Computed values

At the GGA-PBEsol level, Bi_6 on clean RuO2(110) (energetically best arrangement flat on the substrate) (remark: the slab's magnetism may be an artefact) shows a shortest Bi-Bi bond length in the cluster of 3.03 Å, a closest contact with a surface O atom of 2.15 Å, a sum of the Bader charges of the cluster atoms of 3.23 e, a μ_spin(cluster), Hirshfeld of 0.0 Bohr magnetons and a cluster/support interaction energy with the isolated cluster kept at its adsorbed geometry (positive for attraction) of 9.15 eV.

At the r2SCAN+rVV10 level, the Bi_3 cluster on a 1T-SnS2 monolayer (energetically best arrangement flat on the substrate) shows a shortest Bi-Bi bond length in the cluster of 2.86 Å, a closest contact with a surface S atom of 2.82 Å, a sum of the Bader charges of the cluster atoms of 0.69 e, a μ_spin(cluster), Hirshfeld of 0.0 Bohr magnetons and a cluster/support interaction energy with the isolated cluster kept at its adsorbed geometry (positive for attraction) of 1.20 eV.

According to r2SCAN+rVV10, a 5-atom Bi cluster on bare β-Si3N4(0001) (lowest flat-lying form) (remark: the surface is metastable, as it has a lower form) has a shortest Bi-Bi bond length in the cluster of 3.18 Å, a closest contact with a surface N atom of 2.21 Å, a sum of the Bader charges of the cluster atoms of 2.20 e, a μ_spin(cluster), Hirshfeld of 0.8 Bohr magnetons and a cluster/support interaction energy with the isolated cluster kept at its adsorbed geometry (positive for attraction) of 13.01 eV.